Crystal & Space group & Theory & Remark & net magnetization [Bohr magnetons per atom] \\
\hline
Ca$_3$Cu$_3$Ga$_8$ & Immm & r2SCAN & - & 0.0 \\
orthorhombic GeS2 & Fdd2 & r2SCAN+rVV10 & - & 0.0 \\
MgNi$_2$Sn$_2$ & P$\bar{3}$m1 & r2SCAN & - & 0.0 \\
Pr$_2$C$_2$H & C2/c & r2SCAN & 4f moments left out & 0.0 \\
Co$_3$Ga$_7$ & Im$\bar{3}$m & r2SCAN & - & 0.0 \\
Sr$_3$Rh$_2$ & Cmmm & r2SCAN & - & 0.1 \\
RbScO2 & P63/mmc & r2SCANh & - & 0.0 \\
lanthanum polyphosphate & C222$_1$ & HSE06 & - & 0.0 \\
Y$_2$GaSe & Cmcm & r2SCAN & - & 0.0 \\
FeTiTe & F$\bar{4}$3m & PBEsol & - & 0.0 \\
Pd4Ga3Ge & R3 & r2SCAN & - & 0.0 \\
ZrMn$_6$Ge$_6$ & P6/mmm & r2SCAN & - & 0.0 \\
Li$_2$ErCuBr$_6$ & C2 & r2SCAN+rVV10 & 4f moments left out & 0.0 \\
Ca4HgSe5 & R3m & r2SCAN & - & 0.0 \\
Ag$_2$HgSiSe$_4$ & I$\bar{4}$ & r2SCAN+rVV10 & - & 0.0 \\
Zn$_2$HfO$_4$ & P4$_1$22 & B3LYP & - & 0.0 \\